First-principles data

formula & space group & system & method & remark & magnetization M [μ_B/atom] \\
\hline
FeCu$_8$ & I4/mmm, no. 139 & - & GGA-PBEsol & - & 0.31 \\
Cr$_2$NiZn & P4/mmm, no. 123 & - & PBEsol+SOC & - & 0.00 \\
NpPt$_2$Ge$_2$ & I4/mmm, no. 139 & - & PBEsol+SOC & not the ground state & 0.70 \\
PuIn3 & Pm-3m & - & HSE06 & - & 0.00 \\
CoPd$_4$Ni$_8$ & C2/m, no. 12 & - & optPBE-vdW & - & 0.63 \\
Ir2CoPdSi2 & P3m1 & on the lattice of Ir2CoNiSi2 & HISS & - & 0.26 \\
Ti$_4$CoAg & P4/mmm, no. 123 & - & LDA & - & 0.00 \\
Fe$_4$Se$_5$ & Cmcm, no. 63 & - & r²SCAN & not the ground state; doubtful: it relaxed to a cell whose proportions differ from the given one's by over 8% & 1.53 \\
Ti$_2$KF$_7$ & Cmmm & - & r²SCAN & - & 0.20 \\
Ti4CoPt & P4/mmm & - & LDA & - & 0.00 \\
NbCo$_2$ & P6$_3$/mmc, no. 194 & under uniaxial strain of -1.5% in the [0001] direction & PBEsol+SOC & - & 0.27 \\
Pt$_3$Ni$_5$ & P4/mmm, no. 123 & - & WC & - & 0.52 \\
Nb5CoZn4 & P4/mmm & - & r²SCAN & doubtful & 0.18 \\
NiO (nickel oxide) & R$\bar{3}$m, no. 166 & under uniaxial strain of -0.75% in the [1$\bar{1}$00] direction & TM & - & 0.00 \\
KLa2MnO5 & Immm & spins parallel & GGA-PBEsol & - & 0.44 \\
rutile vanadium dioxide & P4$_2$/mnm, no. 136 & - & MS-B86bl & - & 0.33 \\
NbCoPtAl & F$\bar{4}$3m, no. 216 & - & GGA-PBEsol & - & 0.34 \\
L21 InMnAu$_2$ & - & in the unit cell of MgMnAu$_2$ & r²SCAN & - & 1.03 \\
Ni$_6$CuGe & P$\bar{6}$m2, no. 187 & uniaxial [1$\bar{1}$00] strain of +3%, laterally clamped & GGA-PBEsol & - & 0.19 \\
cubic perovskite potassium nickel trifluoride & - & ε$_{biax}$ = -1.5% in the (001) plane & TPSS & - & 0.00 \\
MgVCo4Ga2 & P4/mmm & - & GGA-PBEsol & - & 0.12 \\
TlCrF6 & R-3 & - & r2SCAN+rVV10 & - & 0.38 \\
MnAu6Li & C2/m & on the lattice of MnAu6Zn & r²SCAN & - & 0.57 \\
Ta2MnPt9 & P4/mmm & on the lattice of Zr2MnPt9 & BEEF-vdW & - & 0.42 \\